Computed values

Mg2Zn in I4/mmm, #139, (1 0 1) face, 15.5 Å thin film; PBE; mean nearest-neighbour distance 2.854 Å; film thickness (nucleus to nucleus) 14.30 Å; closest atom–atom distance 2.827 Å
TiW2CN2 in P-6m2, #187, neutral N on the C site, 24-atom supercell; r²SCAN; average outward displacement of the defect's nearest neighbors 0.005 Å; maximum displacement of a host atom from its unrelaxed position 0.014 Å
NiPdSi in F-43m, #216, (1 1 0) face, 5.9 Å thin film; PBE; work function Φ 4.67 eV
Ga3AlAs4 in I-42m, neutral Al vacancy, 40-atom cell; PBEsol; average outward displacement of the defect's nearest neighbors -0.311 Å; maximum displacement of a host atom from its unrelaxed position 0.311 Å
GaAlNSb in P2221, #17; PBEsol; ρ 5.285 g cm⁻³; mean nearest-neighbour distance 2.137 Å; cell length a 4.863 Å; b 6.127 Å; c-axis lattice parameter 4.903 Å; average distance between N and its 4 nearest neighbours 1.954 Å
CdBe4Se5 in I-4m2, #119, (1 0 0) face, 7.4 Å thin film; HSE06; E_vac − E_VBM 5.70 eV
Na2Te in Fm-3m, #225, (1 1 1) face, 8.4 Å thin film; rSCAN; E_vac − E_VBM 4.39 eV
wurtzite GaP in P63mc, (10-10) surface, 13.4 Å film; WC (remark: doubtful: it includes the strain energy of another functional's geometry); surface formation energy 0.74 J m-2 [lab value: GaP (F-43m): surface energy = 2 J/m² (single crystal, (111) face, indentation bend fracture)]
ordered Ga0.8Al0.2Sb in Imm2, #44, (1 0 0) face, 4.3 Å thin film; r²SCAN; E_vac − E_VBM 5.09 eV
ZnO, (110) film, about 10 Å thick, with Cu for the outermost Zn; PBE; mean nearest-neighbour distance 1.934 Å; height difference Δz between the highest and lowest atoms 8.123 Å; distance from a substituted site to the nearest host atom in the film 1.840 Å
MgS, thin film exposing the (001) face, approx. thickness 10 Å, Ca instead of the outermost Mg; r²SCAN; E_vac − E_VBM 4.79 eV
ordered SnS1.5Se0.5 in P21/m, #11, 2D sheet, 2-layer; SevenNet-0+D3(BJ) (machine-learned potential); cleavage energy 0.30 J m-2
Pb5S2Se2Te in R-3m, (11-20) surface, 8.6 Å film; HSE03; calculated lowest direct band-gap energy E_dir 1.536 eV
SnBiSbTe4 in R3m, #160, 2D sheet, 2-layer; rVV10 (remark: doubtful); E_vac − E_VBM 5.07 eV
GeSi2N4 in Cc, #9, neutral vacant N site (site 2 of 4), relative to the pure elements, supercell of 28 atoms; PBE+D3(BJ) (remark: doubtful: it includes the strain energy of another functional's geometry); formation energy 4.18 eV
SnO in Pmn21, #31, 2D sheet, 2-layer; revTPSS; CBM depth below vacuum 3.24 eV [lab value: SnO (P4/nmm): electron affinity = 3.8 eV (printed film about 4 nm thick, UPS)]